IrCo<sub>2</sub>Cu<sub>2</sub>Al (Imm2, no. 44), at 6 GPa by v2-sregTM => average DOS within approximately ±0.2 eV of the Fermi level 0.782 states/eV per atom, spin polarization near E<sub>F</sub> -33.83 %, largest atomic spin magnetic moment 1.458 μ_B
ReNi<sub>4</sub> (I4/m, no. 87) by HSE06 => average DOS within approximately ±0.2 eV of the Fermi level 0.344 states/eV per atom, isotropic shear modulus μ (Hill approximation) 128.8 GPa, polycrystalline Young's modulus (Hill) 333.5 GPa, c<sub>11</sub> 398.8 GPa, c<sub>12</sub> 192.4 GPa, c<sub>13</sub> 216.6 GPa
BaBiN<sub>3</sub> (Pm-3m, no. 221) by GGA-PBEsol => average DOS within approximately ±0.2 eV of the Fermi level 1.109 states/eV per atom, isotropic shear modulus μ (Hill approximation) 33.67 GPa, polycrystalline Young's modulus (Hill) 90.51 GPa, c<sub>11</sub> 218.8 GPa, c<sub>12</sub> 35.53 GPa, c<sub>44</sub> 14.56 GPa
CoAgInBi (Pmn21), -0.75% uniaxial strain along [100] by GGA-PBEsol => average DOS within approximately ±0.2 eV of the Fermi level 0.576 states/eV per atom, strain-induced change in total energy 0.216 meV atom⁻¹, σ (uniaxial, tension positive) -0.410 GPa
La2Pd4Al3Si (P-4m2), on the lattice of La2Pd4Ga3Si by HISS (remark: doubtful) => average DOS within approximately ±0.2 eV of the Fermi level 0.435 states/eV per atom
CrTi<sub>2</sub>NbN<sub>4</sub> (I-4m2, no. 119) by TM => average DOS within approximately ±0.2 eV of the Fermi level 0.450 states/eV per atom, spin polarization near E<sub>F</sub> 7.59 %, largest atomic spin magnetic moment 2.466 μ_B
Nb<sub>3</sub>W<sub>4</sub>Mo (P4/mmm, no. 123), -1% uniaxial strain along [110] by GGA-PBEsol => average DOS within approximately ±0.2 eV of the Fermi level 0.484 states/eV per atom, strain-induced change in total energy 1.404 meV atom⁻¹, σ (uniaxial, tension positive) -2.669 GPa
3R-TaSe2 (R3m), at 2 GPa by HISS => average DOS within approximately ±0.2 eV of the Fermi level 0.611 states/eV per atom, ⟨v<sub>F</sub>⟩ 3.479 10⁵ m/s